Simulation summary

m-HfO₂(1̄11) surface, modified from bare by replacing O with 2 Cl (0.8 nm⁻²), recoil ejection of HfCl from the surface, kick along the outward normal to the group HfCl as a whole with ligands that it shared with its neighbours, which has 6 Hf-O and 1 Cl-Hf bonds to the surface and whose Hf lies 2.45 Å below the highest atom, 1.31 nm² cell at 0 K, one trajectory after a recoil of 19.76 eV, the departing fragment being the kicked atoms with any ligands that hung on them, less any that have broken away
functional: r2SCAN molecular dynamics
rise of the departing fragment (at 13.88 fs): 0.57 Å
rise of the departing fragment (at 25.47 fs): 1.01 Å
rise of the departing fragment (at 40.42 fs): 1.53 Å
rise of the departing fragment (at 56.65 fs): 2.03 Å
rise of the departing fragment (at 73.54 fs): 2.51 Å
rise of the departing fragment (at 93.47 fs): 3.02 Å

fluorinated monoclinic ZrO₂(1̄11) with 18.0 × 10¹⁴ F atoms/cm², recoil ejection of ZrF from the surface, kick along the outward normal to the group ZrF as a whole, which has 3 Zr-O and 4 Zr-F bonds to the surface and whose Zr lies 1.80 Å below the highest atom, 1.33 nm² cell at 0 K, one trajectory after a recoil of 15.45 eV, the departing fragment being the kicked atoms with any ligands that hung on them, less any that have broken away
functional: r2SCAN molecular dynamics
rise of the departing fragment (at 10.01 fs): 0.51 Å
rise of the departing fragment (at 21.14 fs): 1.05 Å
rise of the departing fragment (at 33.34 fs): 1.57 Å
rise of the departing fragment (at 46.36 fs): 2.06 Å
rise of the departing fragment (at 60.92 fs): 2.52 Å
rise of the departing fragment (at 78.3 fs): 3.01 Å